DFT results

crystal  space group  system  theory  remark  result
normal Ga-O bond near the interface of a-HfO₂ on a-InGa₃Zn₂O₈  -  2.2 Å into the amorphous InGa3Zn2O8 from interface 1, total charge 0, reaction: Ga-O + HF → Ga-F + H-O  r²SCAN  one path at one site in one model; the bonds that change differ from those named; an end point may not be fully relaxed; the path dips below its end; the products have a lower arrangement; not checked against measurements  formation energy of the final state from the neutral site and gas-phase HF -0.09 eV
AlN (wurtzite), Mg content 25% and Ti content 25% of cation sites  -  fully relaxed, single Al₂₄Mg₁₂Ti₁₂N₄₈ SQS  LDA  not checked against measurements  a lattice parameter 3.213 angstrom; lattice parameter c 4.950 angstrom
amorphous InGaZnO₄ surface with an OH density of 6.9 nm⁻²  -  reaction O-H* + HfCl4 → O-HfCl3* + HCl, surface cell area 1.16 nm²  r²SCAN+rVV10  not checked against measurements; one patch of a glass that a learned potential made; the slab has a lower form  ΔEr for forming the adsorbed products from the non-interacting reactants -1.93 eV; reaction energy from the separated reactants to the separated products -1.44 eV; product desorption energy 0.49 eV
Ir  Fm3̄m  Ir-site Fe impurity at the edge dislocation (b = 1/2⟨110⟩), Burgers vector b = 1/2⟨110⟩, ξ = ⟨112⟩, glide on (111), linear defect density of 1 per 9.4 Å  RPBE on PBEsol geometries  the same calculation in r2SCAN missed its lab check in other metals  defect–dislocation binding energy, positive for attraction 0.38 eV
Ge(110) with a monolayer of H (one on each outermost Ge atom)  -  etch step (*Ge)(*GeH)2GeH + HCl(g) → (*Ge)(*GeH)2GeCl + H2(g) (HCl replacing H), cell area 1.36 nm²  r²SCAN+rVV10  its k-points omit Γ, so the gap may be too wide  vacuum-aligned HOMO level of the starting slab -4.97 eV; lowest unoccupied level of the slab relative to the vacuum level before reaction -2.84 eV; highest occupied energy level of the slab relative to vacuum after the reaction step and removal of any gaseous product -5.20 eV
the reaction (CH3)3CNH2* → CH3C(CH2)(CH3)NH2* + H* on N/Ti-terminated TiN(100)  -  -  r²SCAN+rVV10//rev-vdW-DF2  the same calculation in rev-vdW-DF2 missed its lab check  forward barrier Ea,fwd, referenced to the adsorbed reactant 1.35 eV; Ea,app (from the gas-phase reactant) 0.14 eV
gaseous TaF3  -  name: tantalum trifluoride  ωB97M-V//ωB97X-D3(BJ)  not checked against measurements; spin-contaminated  negative-ion vertical detachment energy 1.28 eV
4H-SiC  -  vacancy–tellurium complex (VSi–TeSi), in the lowest-lying minimum on its diffusion path  PBEsol  not checked against measurements  Ω_rel for q = -2 with EF at the valence-band maximum 3.8 Å^3; relaxation volume in charge state -2 with the Fermi level at the conduction band minimum 3.4 Å^3
monoclinic As2Se3  P21/c  Mg on As's site, on the 4e site with 3 Se neighbours at a mean 2.42 Å  r²SCAN+rVV10 with HSE06 band edges  this method missed its lab check  ε(1+/1−) − Ev 0.55 eV; Ec − ε(1+/1−) 1.45 eV
gas-phase dipolar dissociation e⁻ + WH → W⁺ + H⁻ + e⁻  -  -  r²SCAN-D4//ωB97X-D3(BJ)  not checked against measurements; includes a large, rough spin-orbit shift  minimum energy thermochemically required for the reaction at 0 K 10.04 eV
bare Ru(0001)  -  full inhibitor layer of trimethoxy(propyl)silane (bound by Si(nPr)(OMe)3 → SiC6H15O3* + ½ H2), 1.57 nm² cell, 1.9 molecules per nm²  r²SCAN+rVV10  this method missed its lab check on layers' densities and losses  average reaction energy per molecule -1.43 eV; ΔE_rxn for re-adsorbing the most weakly bound molecule -1.11 eV
w-GaN:B with B at 8.33% of cation sites  -  (0001) growth plane, +2% biaxial strain, one quasi-random Ga₄₄B₄N₄₈ simulation cell, free of domain walls  r²SCAN+rVV10  not checked against measurements  C11 344 GPa; C12 108 GPa; C13 95 GPa; C33 381 GPa; C44 106 GPa
B- and P-doped silica glass with B:P:Si = 3:2:14 (simulated as Si₂₈B₆P₄O₇₅)  -  one He atom, migration bottleneck in a single cell, within a ring of 7 Si, 1 B, 3 P and 11 O, nearest atom of the unperturbed glass 2.42 Å from the center, He–O the shortest contact at 2.48 Å  PBE0-D3(BJ) on r²SCAN+rVV10 geometries  not checked against measurements; the glass is a bond-switching model  permeation energy barrier ΔE_perm (top of the easiest pathway through the glass, with the free gas as zero) 0.11 eV; Ea for diffusion (highest transition state on the easiest route through the glass vs. the most stable site) 0.17 eV
Rh(111) clean surface  -  reaction B2H6 → H* + B2H5* (dissociative adsorption), 0.99 nm² supercell  r²SCAN+rVV10  not checked against measurements; other bonds change too; r2SCAN+rVV10's magnetism here may be an artefact  reaction energy relative to the separated reactants -1.99 eV
NH₃/bixbyite-Y₂O₃(111) (clean surface)  -  molecular adsorbate, areal density 0.52 nm⁻²  r²SCAN+rVV10  -  shortest adsorbate–surface N–Y distance 2.56 angstrom; shortest H-bond distance r(H···O), adsorbate N-H donor 2.05 angstrom; largest change in N-H bond length on adsorption 0.015 angstrom
monoclinic HfO₂  -  nitrogen–hydrogen complex (Nᵢ–Hᵢ), N↑ − N↓ equivalent to 0 μB at q = +2 and 1 μB at q = +1, higher-lying local minimum at q = +1  HSE06  one charge is never the lowest (negative U); such energies were too low in their lab check  vertical absorption energy for exciting an electron from the defect at charge +1 to the conduction band 1.81 eV
gas-phase reaction NbMe5 + H2O → NbMe4(OH) + CH4  -  -  transition-state theory on r²SCAN-D4//PBE0-D3(BJ)  not checked against measurements; the barrier from the reactants' complex may be much higher  log10 of the pseudo-first-order rate coefficient (s⁻¹) at 200 °C under 100 Pa of the co-reactant 1.0; log10 of the pseudo-first-order rate coefficient (s⁻¹) at 300 °C under 100 Pa of the co-reactant 1.2; log10 of the pseudo-first-order rate coefficient (s⁻¹) at 400 °C under 100 Pa of the co-reactant 1.4
polar orthorhombic (Pca21) ZrO₂ with Te on 6.25% of the cation sites  -  fully relaxed, single Zr₃₀Te₂O₆₄ SQS  r²SCAN+rVV10  -  mean Bader charge on Te atoms 2.48 e; mean Bader charge on Zr atoms 2.69 e; mean Bader charge on O atoms -1.34 e
adsorbed Ta(NH)Cl₃ on ε-TaN(101̄1) (N termination)  -  -  rev-vdW-DF2  some starts fell apart, so it may be short-lived  N-H bond length of the adsorbed species 1.03 angstrom
monoclinic ZrO₂  P2₁/c  substitutional copper impurity at the zirconium site (CuZr)  HSE06  this method missed its lab check on levels  ZPL position for electron capture by a center of charge -1 3.87 eV; E_rel (e⁻ capture at q = -1) 1.19 eV; average phonon energy ⟨ħω⟩ for electron trapping at a defect of charge -1 76 meV; S (Huang–Rhys, lower bound) for e⁻ capture at q = -1 15.7; classical barrier for nonradiative electron capture in the -1 charge state 1.52 eV; luminescence peak if a centre of charge -1 captures an electron radiatively 2.69 eV
elementary step WI₂* + * → WI* + I* on W(110)  -  -  optB88-vdW//rev-vdW-DF2  this method puts whole depositions too far uphill; a bond is so stretched that an adsorbate may be little more than its pieces; a pose with a barely broken bond is lower  ΔE_rxn (species adsorbed separately) 0.14 eV
InSb-I  -  titanium interstitial defect (Tiᵢ)  HSE06  a lower state may be missing; a charge may not be stable; a further charge may be stable; this method missed its lab check  maximum stable charge state 2 e
aqueous [Cu(NH3)3]⁺  -  trigonal planar, singlet  B3LYP-D4/C-PCM with no outer waters  -  shortest bond length from Cu to ammonia 2.040 Å; longest bond length from Cu to ammonia 2.090 Å
β-Si₃N₄  -  boron interstitial migration, path: the lowest for long-range travel along one line, charge +1  r²SCAN  not checked against measurements  E_mig 0.88 eV; migration volume (positive if pressure raises the barrier) 6.5 Å^3; dE_m/dε for in-plane biaxial strain, (001) plane (ε > 0 in tension) -232 meV/%; lower limit over orientations of the slope of hopping barrier versus tensile strain, uniaxial loading along [100] -183 meV/%; max. dE_m/dε over orientations (uniaxial stress ∥ [100], tensile ε > 0) 69 meV/%